First-principles data

YBi₃O₄Cl₄, sheet
functional: DFT (PBEsol)
remark: doubtful: the cell and its end members may not have kept one structure
energy of mixing from BiOCl and YOCl as such sheets: 6.518 meV/atom

YBiO₂Cl₂, sheet
functional: MACE-MPA-0 (machine-learned potential)
remark: doubtful: the cell and its end members may not have kept one structure
energy of mixing from BiOCl and YOCl as such sheets: 3.157 meV/atom